DFT results

Cu2SnBi (P-3m1), (10-10) surface, 7.3 Å film | r²SCAN | surface formation energy: 0.5 J m-2
BaZnIn (C2/m), (010) surface, 7.5 Å film | GGA-PBEsol | density of states within about 0.2 eV of the Fermi energy: 0.794 states/eV per atom
zirconium(IV) telluride (ZrTe2) (R-3m, no. 166), freestanding sheet, 2 ML | HSEsol+SOC (remark: doubtful) | electron work function: 4.9 eV
TaFeGe (Pnma, no. 62) | TM | density of states within about 0.4 eV of the Fermi energy: 0.720 states/eV per atom
RbKMg2H6 (P4/mmm, no. 123) | OFR2 | theoretical largest energy gap near the Fermi level: 2.742 eV | theoretical energy gap between occupied and unoccupied states: 2.742 eV
SrZnSbF (P4/nmm, no. 129), neutral Sb monovacancy, 32-atom cell, chemical potentials of the pure elements | SevenNet-0+D3(BJ) (machine-learned potential) | formation enthalpy: 1.3 eV
CaIn2SnTe4 (P2/m, no. 10), neutral interstitial Sn, 32-atom cell, chemical potentials of the pure elements | DFT-LDA (remark: doubtful: it includes the strain energy of another functional's geometry) | formation enthalpy: 0.5 eV
Hf2ZrSiC4 (P3m1, no. 156), B incorporated on the Si sublattice, 1 of 4 replaced | optB86b-vdW | theoretical energy gap between occupied and unoccupied states: 0.120 eV
TaNbW2Mo4 (P2/m, no. 10) | r²SCAN | mass density: 13.14 g/cm3 | mean nearest-neighbour (NN) spacing: 2.753 Å | unit-cell edge length a: 2.767 Å | lattice parameter b: 8.982 Å | unit cell dimension c: 5.295 Å | ∠(a, c) of the conventional cell: 99.85 deg
dihafnium silicide (Hf2Si) (P-62m, no. 189) | SevenNet-l3i5 (machine-learned potential) | cell volume per atom: 19 A^3/atom
Sc3Sb2Te(100) surface (C2/m, no. 12), thickness t = 14.5 Å | GGA-PBEsol | electron work function: 3.7 eV
MnCu2Zn6 (C2/m), (010) surface, 7.6 Å film | HSE (remark: not the ground state; doubtful: it includes the strain energy of another functional's geometry) | surface formation energy: 1.1 J m-2